Simulation summary

formula; system; method; internal Ti-F bond length of the adsorbate [Å]
TiF₄* on Si-terminated C54-TiSi₂(111) with 3.7 preadsorbed N(CH₃)₂* per nm²; A = 1.36 nm²; rev-vdW-DF2; 1.78